First-principles data

[GGA-PBEsol] WPO4 (I41/a, #88): formation energy = -1.41 eV per atom
[revTPSS] MnFePt6 (P4/mmm, #123) (remark: doubtful: it includes the strain energy of another functional's geometry): formation energy = -0.29 eV per atom
[SevenNet-0 (machine-learned potential)] Nb3Al3C5 (P63/mmc): formation energy = -0.37 eV per atom
[GGA-PBEsol] ordered Zr0.5Ti0.5N (P4/mmm, #123): formation energy = -1.88 eV per atom
[GGA-PBEsol] ordered Bi2Te0.5Se0.5 (P-3m1, #164): formation energy = -0.12 eV per atom
[GGA-PBEsol] BaMgIrO4 (I4mm, #107): formation energy = -1.67 eV per atom
[PBE+D3(BJ)] ordered Ba0.5Ca0.5H2 (Pmn21, #31): formation energy = -0.57 eV per atom
[GGA-PBEsol] Pt3NiGe2Si2 (Pm): formation energy = -0.57 eV per atom
[revTPSS] Zn2PBr (P-6m2, #187): formation energy = -0.03 eV per atom
[r2SCAN+D3(BJ)] SnReS2Se2 (P3m1, #156): formation energy = -0.16 eV per atom
[SCAN] Ba2CaHf3O9 (P-3m1, #164) (remark: doubtful: it includes the strain energy of another functional's geometry): formation energy = -3.71 eV per atom
[PET-OMat-S (machine-learned potential)] Cd3Se2Te (P-3m1, #164): formation energy = -0.40 eV per atom
[GGA-PBE] La2ZnTi3O10 (I-4m2, #119): formation energy = -3.03 eV per atom
[GGA-PBE] AlTaO4 (Cmmm): formation energy = -2.87 eV per atom
[SevenNet-l3i5 (machine-learned potential)] MnCoPd3Fe3 (P-4m2, #115): formation energy = -0.05 eV per atom
[r²SCAN] KP2 (Fd-3m) (remark: doubtful): formation energy = 0.12 eV per atom